DFT results

When GdVO₃ [Pnma] (bands: r2scan, kelvin: 600) is calculated with r2SCAN+DMFT on the frontier bands at 600 K, the instantaneous local magnetic moment along one axis from DMFT on the frontier bands is 1.99 μ_B.

When orthorhombic GdTiO₃ (bands: r2scan, kelvin: 600) is calculated with r2SCAN+DMFT on the frontier bands at 600 K, the instantaneous local magnetic moment along one axis from DMFT on the frontier bands is 1 μ_B.